First-principles data

crystal; symmetry; system; method; result
hexagonal KAg₂Au₃; P6/mmm; (101̄1) surface plane; DFT (r2SCAN); *CO adsorption energy ΔE from r2SCAN -0.61 eV
rhombohedral CaMgS₂; R3̄m; -; r2SCAN with spin-orbit coupling; "linear-in-k spin-splitting parameter of the conduction band edge from r²SCAN 0.00 eV Å; proportion of Rashba-type spin texture at the CB edge calculated with r²SCAN 0.00 %; valley splitting Δv of the valence band edge at the r²SCAN level 0.000 meV"